Calculated properties

Within vdW-DF2, V_O[0] (1-fold site) in KFeMo2O8 in P-3m1 (vs. pure elements, 36 atoms/cell) (remark: doubtful: it includes the strain energy of another functional's geometry) is found to have a defect formation energy of 4.1 eV.
Within PET-OMat-S (machine-learned potential), a neutral Pd vacancy in Ti2Pt2Pd in P4/mbm (30-atom cell, from the pure elements) is found to have a defect formation energy of 1.9 eV.
A neutral Ta vacancy (site 2 of 5) in Zr3Ta5C8 in Cm (48-atom cell, from the pure elements) was studied in HSE06 (remark: doubtful: it includes the strain energy of another functional's geometry), where its defect formation energy equals 6.4 eV.
Within vdW-DF-cx, Ge_i[0] in ordered GeS0.5Te0.5 in R3m (vs. pure elements, 28 atoms/cell) (remark: doubtful: it includes the strain energy of another functional's geometry) is found to have a defect formation energy of 2.4 eV.
A neutral Cl vacancy in CsInVCl6 in P312 (27-atom cell, from the pure elements) was studied in r2SCAN (remark: not the ground state), where its defect formation energy equals 3.3 eV.
Within r²SCAN+SOC, N_i[0] in Mg14GaSn in P-6m2 (vs. pure elements, 32 atoms/cell) (remark: doubtful: it includes the strain energy of another functional's geometry) is found to have a defect formation energy of -1.7 eV.
Within PBEsol, V_Fe[0] (site 2 of 4) in Fe13Si3 in Pm-3m (Fe-rich limit, 32-atom supercell) is found to have a defect formation energy of 2.6 eV.
H_i[0] in Ti10CuSb5 in C2 (vs. pure elements, 32 atoms/cell) was studied in vdW-DF-cx (remark: doubtful: it includes the strain energy of another functional's geometry), where its defect formation energy equals -0.5 eV.
A neutral Pd vacancy (site 5 of 7) in Fe3Pd13 in Amm2 (32-atom cell, Pd-rich) was studied in HSE06 (remark: doubtful: it includes the strain energy of another functional's geometry), where its defect formation energy equals 1.5 eV.
V_In[0] in Ni3InSn2 in P6/mmm (vs. pure elements, 36 atoms/cell) was studied in r2SCAN, where its defect formation energy equals 2.4 eV.
Within PBEsol, V_Br[0] in FrCoBr3 in P63/mmc (vs. pure elements, 30 atoms/cell) is found to have a defect formation energy of 1.3 eV.
Within r2SCAN, O_i[0] in MgLaSn in I4/mmm (vs. pure elements, 30 atoms/cell) is found to have a defect formation energy of -5.0 eV.